{"formula": "Cd3MgSeTe3", "sg": "#156", "xc": "PBEsol+D3(BJ)", "directionally averaged hole effective mass (harmonic mean) [m_0]": 0.222}